Calculated properties

1. orthorhombic GeO$_{8}$SiZr$_{2}$ (Pmma, orthorhombic): PBEsol electron effective mass 0.46 m_e
2. monoclinic Fe-Co-Pd-Ni compound FeCoPdNi (P2/m, monoclinic), (001) in-plane biaxial strain of +0.5%: PBEsol density of states within about 0.2 eV of the Fermi level 0.932 states/eV per atom, mean Fermi velocity 3.159 10⁵ m/s, spin polarisation near the Fermi level -67.86 %, largest spin moment on one atom 2.810 μB, energy relative to the unstrained cell 0.744 meV/atom, mean in-plane stress, positive in tension 2.233 GPa